orthorhombic PuRuB₄ (space group No. 65) was studied in r2SCAN, where its sizes of spin moments (with spin-orbit coupling, Pu) equals 4.02 μB.